{"formula": "TiWCP", "sg": "R3m", "case": "+3.6% biaxial strain in the (10-10) plane, other dimensions held", "xc": "GGA-PBE", "density of states within about 0.2 eV of the Fermi level [states/eV per atom]": 0.594, "mean Fermi velocity [10⁵ m/s]": 3.521}
{"formula": "In₂AsSb", "sg": "C222, no. 21", "xc": "LDA", "volume [Å³/atom]": 24}
{"formula": "zirconium silicon sulfide", "sg": "P4/nmm, no. 129", "xc": "GGA-PBE", "shear modulus (Hill average) [GPa]": 85.81, "Young's modulus (Hill average) [GPa]": 209.8, "elastic constant C11 [GPa]": 250.4, "elastic constant C12 [GPa]": 74.49, "elastic constant C13 [GPa]": 77.14, "elastic constant C33 [GPa]": 186.0}
{"formula": "Ge₃Si₃N₈", "sg": "C2, no. 5", "case": "biaxial ε∥ = -2%, (010) plane", "xc": "PBE0@PBE", "theoretical smallest direct gap [eV]": 5.448}